DFT results

Formula; Space group; System; Method; Remark; Result; lab value
Sr₃SeF₃; R3̄; neutral Seᵢ defect, 28-atom cell, chemical potentials of the pure elements; SG4; doubtful: it includes the strain energy of another functional's geometry; defect formation energy -4.42 eV; -
Zr8N2O; C2/m; (010) surface, 11.5 Å film; HSE12s; -; work function 2.92 eV; -
ZrMnP; Pnma; -; OFR2; -; "near-Fermi-level density of states (DOS, window half-width ≈ 0.4 eV) 0.421 states/eV per atom; spin polarisation of the electronic states near the Fermi level -21.61 %; highest spin moment of any atom 2.085 μ_B"; -
Ti₂Pd₃Te₈Se₂; P3m1; neutral Te_{Pd} defect (site 3 of 3), simulation box of 45 atoms; optB88-vdW; -; near-Fermi-level density of states (DOS, window half-width ≈ 0.4 eV) 0.566 states/eV per atom; -
ZnHfN2; P3m1; -; HISS; -; "computed largest eigenvalue gap in the neighborhood of the Fermi level 3.939 eV; computed energy separation between the highest filled and lowest empty states 3.939 eV"; -
ordered Hg₀.₅Zn₀.₅S₀.₅Se₀.₅; P222₁; Al_{Hg} defect, 1 out of 8; r2SCAN; -; "length of lattice vector a 5.750 angstrom; b lattice parameter 5.830 angstrom; c 5.753 angstrom; average nearest-neighbor distance at the 4-coordinate dopant site 2.363 angstrom; atomic volume change ΔΩ/Ω0 -0.402 %"; -
intermetallic Ta₂WCo₁₂; I4/m; -; EAM (force field); -; "C44 115.9 GPa; Γ-point frequency of the computational cell's topmost phonon branch 280.4 1/cm; VRH Poisson's ratio 0.387; speed of sound (longitudinal, polycrystalline) 4.833 km s⁻¹; S-wave velocity of the polycrystalline material 2.076 km s⁻¹; Debye temperature from elastic constants 304.0 K"; -
lanthanum gadolinium aluminum fluoride (LaGd₂Al₃F₁₈); Immm; -; r2SCAN; -; V/N 16.8 A^3/atom; -
InAl2N3; R3; neutral Al vacancy (site 2 of 2), 24-atom cell, from the pure elements; HSE06; doubtful: it includes the strain energy of another functional's geometry; defect formation energy 9.83 eV; -
ordered HfS₀.₅Te₁.₅; C2/m; two-dimensional structure, 1 ML; r2SCAN+SOC; -; near-Fermi-level density of states (DOS, window half-width ≈ 0.2 eV) 0.172 states/eV per atom; -
lutetium gold silicide (LuAuSi); P6̄m2; (112̄0) surface plane, 4.3 Å thick film; r2SCAN; doubtful; near-Fermi-level density of states (DOS, window half-width ≈ 0.2 eV) 0.782 states/eV per atom; -
CaMg2V2O8; R3m; -; r2SCAN; doubtful; electron effective mass m* 4.96 mₑ; -
strontium copper nickel phosphide (SrCuNiP₂); I4̄m2; Ag_{Ni} defect, 1 out of 5; LDA; -; near-Fermi-level density of states (DOS, window half-width ≈ 0.4 eV) 0.292 states/eV per atom; -
intermetallic CaNi₃Al₂; P6/mmm; Ba_{Ca} defect, 1 out of 6; optB88-vdW; -; near-Fermi-level density of states (DOS, window half-width ≈ 0.4 eV) 0.449 states/eV per atom; -
intermetallic Sc₃RuCo₂Ga₃; P31m; -; PBEsol+DMFT; -; "maximum long-time d-shell magnetic moment in the paramagnetic phase 0.287 μ_B; maximum equal-time d-shell moment 1.454 μ_B"; -
intermetallic Ca₂MgPd₂; Immm; (010) surface plane, 11.7 Å thick film; r2SCAN; -; specific surface energy 1.02 J m⁻²; -
lithium copper rhodium oxide (Li₂CuRhO₄); P2/m; neutral v_{Li} defect (6-fold site), simulation box of 32 atoms; PBEsol; -; "near-Fermi-level density of states (DOS, window half-width ≈ 0.4 eV) 0.506 states/eV per atom; spin polarisation of the electronic states near the Fermi level -8.30 %; net μ_spin per cell 2.663 μ_B; highest spin moment of any atom 0.403 μ_B"; -
intermetallic TiMoAl₄; Imma; -; HSE12; -; "near-Fermi-level density of states (DOS, window half-width ≈ 0.4 eV) 0.244 states/eV per atom; spin polarisation of the electronic states near the Fermi level -3.42 %; highest spin moment of any atom 0.574 μ_B"; -
ordered MoSe₁.₅Te₀.₅; P1̄; -; LDA; -; near-Fermi-level density of states (DOS, window half-width ≈ 0.4 eV) 0.334 states/eV per atom; -
RuPdAs; F-43m; -; GAM; -; "near-Fermi-level density of states (DOS, window half-width ≈ 0.2 eV) 0.509 states/eV per atom; mean carrier speed at the Fermi energy 5.596 10⁵ m/s"; -
A15 V₃Pd; -; Ca_{V} defect, with 8.33% calcium; r2SCAN; -; near-Fermi-level density of states (DOS, window half-width ≈ 0.4 eV) 1.126 states/eV per atom; -
intermetallic SrMgAl₃; I4̄m2; neutral v_{Mg} defect, simulation box of 45 atoms; HSEsol; -; near-Fermi-level density of states (DOS, window half-width ≈ 0.4 eV) 0.265 states/eV per atom; -
scheelite-type CaMoO₄; I4₁/a; Ti_{Ca} defect, 1 out of 4; PBEsol; doubtful: it relaxed to a cell whose proportions differ from the given one's by over 8%; "net μ_spin per cell 1.764 μ_B; highest spin moment of any atom 0.772 μ_B"; -
hafnium vanadium oxide (HfVO₄); P2₁/c; (001) surface plane, 14.6 Å thick film; HSE06; -; electron affinity χ 4.21 eV; -
Cd₂BiSbAs₂O₁₀; P1; -; HSE06; -; "onset energy of strong light absorption (abs. coeff. 10/μm) 4.949 eV; 589 nm reflectivity 11.28 %; index of refraction n for 589 nm light 2.012; extinction coefficient at 589 nm 0.000; index of refraction n for 193 nm light 2.242; extinction coefficient at 193 nm 0.921"; -
Fe7GaAl4; P-3m1; (10-10) surface, 7.0 Å film; mBEEF; doubtful: the cells may differ in a second way, such as a distortion that only some of them made, so their differences needn't come from the stated change; "near-Fermi-level density of states (DOS, window half-width ≈ 0.2 eV) 0.521 states/eV per atom; spin polarisation of the electronic states near the Fermi level -35.60 %; highest spin moment of any atom 2.813 μ_B"; -
intermetallic Sc₂PtSn; -; slab cut parallel to the (110) plane, ≈9-Å-thick layer with the outermost Sc substituted by Y, indices in the ordered crystal's lattice basis; PBEsol; -; work function 3.36 eV; -
Li4Tl2Al2Se3S5; P1; -; SevenNet-0 (machine-learned potential); -; formation energy from the elements -0.92 eV per atom; -
TaMoS₂Se₂; P3m1; neutral Moᵢ defect, simulation box of 36 atoms; rVV10; doubtful: the cells may differ in a second way, such as a distortion that only some of them made, so their differences needn't come from the stated change; near-Fermi-level density of states (DOS, window half-width ≈ 0.4 eV) 0.450 states/eV per atom; -
Mg3Al13; Amm2; neutral Al-on-Mg antisite (next to 11 Al and 1 Mg), 32-atom cell, Mg-rich; PET-OMat-S (machine-learned potential); -; defect formation energy -0.04 eV; -
Ti₂AlN MAX phase; -; (101̄0) surface plane, 10.3 Å thick film; HSE06; -; computed Eg 0.00 eV; bulk Ti2AlN (MAX phase, P63/mmc): band gap 0 eV (a metal, no gap)
intermetallic CaIn₂SnBi₂; Pmc2₁; (010) surface plane, 10.7 Å thick film; PBEsol; -; specific surface energy 0.57 J m⁻²; -